ScIr2Cd (Fm-3m); r²SCAN; incompressibility 182 GPa
Cr8Co (#139); MEAM (force field); incompressibility 188 GPa
Na2InAlS4 (#82), at the lattice parameters of Na2InAlSe4; PET-OMat-S (machine-learned potential); incompressibility 17 GPa
ScPd3B (#221); r²SCAN; incompressibility 167 GPa
Pb2AlNbO6 (#225); GGA-PBEsol; incompressibility 186 GPa
ZrPd2Sb (#194), at the lattice parameters of ZrNi2Sb; PET-OMat-S (machine-learned potential); incompressibility 298 GPa
Sc3NbCo4 (#123); SevenNet-0 (machine-learned potential); incompressibility 145 GPa
rock-salt RaO; GAM; incompressibility 57 GPa
Ca2ZnSi (Fm-3m); PET-OMat-S (machine-learned potential); incompressibility 39 GPa
Sc4SiGeTe2 (#10); MACE-MPA-0 (machine-learned potential); incompressibility 68 GPa
Nb4Mo3Ni2 (#164); PET-OMat-S (machine-learned potential); incompressibility 190 GPa
PbNb2S6 (#162); SevenNet-l3i5 (machine-learned potential); incompressibility 31 GPa